LC-ωPBE-D3(BJ)/SMD//B3LYP-D4 with no outer waters run on the aqueous conversion of [Zn(C3H3O4)(H2O)5]⁺ (octahedral, singlet, ligand bound by 1 carboxyl O, protonated at carboxyl O) to [Zn(C3H3O4)(H2O)4]⁺ (trigonal bipyramidal, singlet, ligand bound by 1 carboxyl O, protonated at carboxyl O), balanced by liquid water; ligand, in any protonation state: malonate (remark: not checked against measurements) finished: ΔG° at 25 °C = 1.6 kJ/mol